{"compound": "Ru3CuAl2", "space_group": "P-3m1", "system": "(10-10) surface, 7.3 Å film", "method": "BEEF-vdW", "remark": "doubtful: it includes the strain energy of another functional's geometry", "γ_surf [J m⁻²]": 2.21}
{"compound": "Pd5Rh(010)", "space_group": "Cmmm", "system": "thickness t = 5.8 Å", "method": "PET-OMAD-S (machine-learned potential)", "γ_surf [J m⁻²]": 1.71}